First-principles data

Formula & Case & Method & Remark & Result \\
\hline
BCl2* → BCl* + Cl* on Mo(110) precovered with 23.2 B/nm² & 1.12 nm² surface supercell & rev-vdW-DF2 & this method missed its lab check on clean surfaces' barriers & activation energy from the adsorbed reactant 0.23 eV; transition-state energy relative to the separately adsorbed products 1.01 eV; transition-state energy relative to that on the clean surface, both referenced to the gas phase 0.72 eV \\
the reaction hfac* → CF3C(O)CC(CF3)O* + H* on Ir(111) & hfac: hexafluoroacetylacetonate & rev-vdW-DF2 & this method missed its lab check & activation energy from the adsorbed reactant 0.68 eV \\
CH3CHCH2_ads → CH3CHCH_ads + H_ads on silicon-terminated tetragonal MoSi2(112) & - & r2SCAN+rVV10//rev-vdW-DF2 & the same calculation in rev-vdW-DF2 missed its lab check; the surface itself rearranges & activation energy from the adsorbed reactant 1.28 eV; transition-state energy relative to the gas-phase reactant -0.17 eV \\
SiF* → F* + Si* on Ru(0001) & - & optB88-vdW//rev-vdW-DF2 & the same calculation in rev-vdW-DF2 missed its lab check & activation energy from the adsorbed reactant 1.69 eV \\
the reaction HCN* → CH* + N* on Si-terminated IrSi(011) (axes b < a < c) & - & optB88-vdW//rev-vdW-DF2 & the same calculation in rev-vdW-DF2 missed its lab check; a much lower path may exist & activation energy from the adsorbed reactant 2.29 eV; transition-state energy relative to the gas-phase reactant 1.14 eV \\
I loss from SiI2N(C(CH3)(NCH3))(CH3)* to give SiIN(C(CH3)(NCH3))(CH3)* + I* on the Ni-terminated (100) facet of δ-Ni2Si (axis order b < a < c) & - & RPBE//rev-vdW-DF2 & - & activation energy from the adsorbed reactant 0.11 eV \\